Q: What does RPA@PBEsol//r2SCAN+rVV10 give for SiMe3(OMe) adsorbed on bare monoclinic ZrO2(-111) (coverage 0.75 per nm², intact) (remark: not checked against measurements; at best metastable, as a reacted form is lower in r2SCAN+rVV10)?
A: The adsorption energy, defined as E(adsorbate/surface) − E(surface) − E(free adsorbate) is -1.09 eV.

Task: estimate the r2SCAN+rVV10//rev-vdW-DF2 result for adsorbed I atom on CO-precovered Ru(0001), CO precoverage 9.8 × 10¹⁴ cm⁻² (1.02 nm² cell) (remark: the same calculation in rev-vdW-DF2 missed its lab check on clean surfaces).
Answer: energy of adsorption (negative = exothermic) -3.13 eV and change in adsorbate binding energy from the clean surface (positive = weakened, negative = strengthened) 0.77 eV

Task: estimate the rev-vdW-DF2 result for Ir(100) with adsorbed IrO3 (remark: this method missed its lab check; some starts fell apart, so it may be short-lived).
Answer: energy of adsorption (negative = exothermic) -3.94 eV and ΔEf (vs. Ir(s), H2O(g), H2(g)) 2.67 eV

Q: What does r2SCAN+rVV10 give for OH adsorbed on hydroxylated MgO(111), with 13.1 bridging OH per nm² (coverage 1.09 per nm², intact) (remark: not checked against measurements; the gap nearly closes, so it's sensitive to the cell and method)?
A: The adsorption energy, defined as E(adsorbate/surface) − E(surface) − E(free adsorbate) is -0.65 eV.

Q: What does RPBE-D3//r2SCAN+rVV10 give for SiH3(NMe2) adsorbed on bare amorphous HfO2 (coverage 0.84 per nm², intact) (remark: not checked against measurements; one small patch, and a learned potential made the glass)?
A: The adsorption energy, defined as E(adsorbate/surface) − E(surface) − E(free adsorbate) is -1.63 eV.

Q: What does rev-vdW-DF2 give for Co(Me-amd)2 adsorbed on Si-terminated CoSi2(111) precovered with 6.1 Co per nm² (1.49 nm² cell, Me-amd: N,N'-dimethylacetamidinate) (remark: this method missed its lab check on clean surfaces)?
A: The energy of adsorption (negative = exothermic) is -4.16 eV.

Q: What does r2SCAN+rVV10 give for H2O2/wz-ZnO(10-10) (clean) (coverage 0.75 per nm², intact)?
A: The adsorption energy, defined as E(adsorbate/surface) − E(surface) − E(free adsorbate) is -1.59 eV.

Task: estimate the r2SCAN+rVV10 result for ZnEt2 adsorbed on AlN(0001), with OH on three in four of the top Al atoms and H2O on the rest (coverage 1.00 per nm², intact) (remark: not checked against measurements; the slab has an unscreened polarization field; the surface is metastable, as it has a lower form).
Answer: adsorption energy, defined as E(adsorbate/surface) − E(surface) − E(free adsorbate) -0.81 eV

Task: estimate the rev-vdW-DF2 result for Al(CH3CH(CH2)CH3)3 adsorbed on Al/Ru-terminated RuAl(110) (remark: this method missed its lab check).
Answer: energy of adsorption (negative = exothermic) -2.67 eV and ΔEf (vs. Al(s), CH4(g), H2(g)) 5.14 eV

Task: estimate the r2SCAN+rVV10//rev-vdW-DF2 result for CH3OH adsorbed on Mo(110) precovered with 8.9 Cl per nm² (1.12 nm² cell) (remark: the same calculation in rev-vdW-DF2 missed its lab check on clean surfaces).
Answer: energy of adsorption (negative = exothermic) -0.24 eV

Task: estimate the optB88-vdW//rev-vdW-DF2 result for Rh(hfac)(CO)2 adsorbed on Rh(111) precovered with 15.9 Zn per nm² (1.57 nm² cell, hfac: hexafluoroacetylacetonate) (remark: the same calculation in rev-vdW-DF2 missed its lab check on clean surfaces).
Answer: energy of adsorption (negative = exothermic) -1.19 eV and change in adsorbate binding energy from the clean surface (positive = weakened, negative = strengthened) 2.22 eV

Q: What does optB88-vdW//rev-vdW-DF2 give for Si3H8 on Si-terminated tetragonal WSi2(112) with 12.9 preadsorbed O atoms per nm² (1.24 nm² cell) (remark: the same calculation in rev-vdW-DF2 missed its lab check on clean surfaces; the surface itself rearranges; it may split as it lands; may include a further rebuilding of the surface)?
A: The energy of adsorption (negative = exothermic) is -0.94 eV and the change in adsorbate binding energy from the clean surface (positive = weakened, negative = strengthened) is -0.30 eV.